DFT results

## Al₅Fe₂ (space group P6₃/mmc), (101̄0) face
r2SCAN results
WF: 4.32 eV

## Pd16B3 (space group C2/c), (11-1) surface
r2SCAN results
WF: 4.85 eV

## Ru₇TaTi₆ (space group R3̄), (011̄2) face
r2SCAN results
WF: 3.90 eV

## AlMoTaW (space group Pmmm), (121) face
r2SCAN results
WF: 4.16 eV

## Hf₂N₂Te (space group P3̄m1), (0001) face
r2SCAN results
WF: 5.02 eV

## orthorhombic dimanganese boride (space group Fddd), (010) face
r2SCAN results
WF: 3.86 eV

## Ca₉Nb₂O₉ (space group I4/mmm), (110) face
r2SCAN results
WF: 1.85 eV

## Heusler AlCo₂Nb (space group Fm3̄m), (110) face
r2SCAN results
WF: 4.44 eV

## Bi₈C₈PtZr₁₂ (space group R3̄m), (0001) face
r2SCAN results
WF: 4.20 eV

## N₃ReZr (space group Cmcm), (011) face
r2SCAN results
WF: 4.82 eV

## LaSn (space group Cmcm), (010) surface
r2SCAN results
WF: 2.36 eV

## AgPd (space group R3̄m), (101̄7) face
r2SCAN results
WF: 4.65 eV

## OTi₃ (space group Pmma), (601) face
r2SCAN results
WF: 4.28 eV

## CaZrSb2 (space group P-3m1), (10-10) surface
r2SCAN results
WF: 4.53 eV

## Cu₆Sn₅ (space group C2/c), (111̄) face
RPBE results
WF: 4.13 eV

## B₄HoSc (space group P6/mmm), (101̄3) face
r2SCAN results
WF: 3.14 eV

## CuPt₈ (space group I4/mmm), (301) face
r2SCAN results
WF: 5.63 eV

## ClCu₅O₄ (space group P2₁/m), (102) face
r²SCAN+U+rVV10 results
WF: 6.15 eV

## Co3BeSi2 (space group Cmmm), (131) surface
r2SCAN results
WF: 5.05 eV

## Al₂CHg₂ (space group R3̄m), (011̄5) face
r2SCAN results
WF: 3.98 eV

## InOs₃Sc₄ (space group Cmmm), (110) face
r2SCAN results
WF: 3.70 eV

## Cu₂NiSr₃ (space group P3̄m1), (0001) face
r2SCAN results
WF: 2.79 eV

## WB4 (space group P63/mmc), (10-10) surface
r2SCAN results
WF: 5.37 eV

## HfMgN₆Zr₄ (space group Cmmm), (100) face
r2SCAN results
WF: 2.11 eV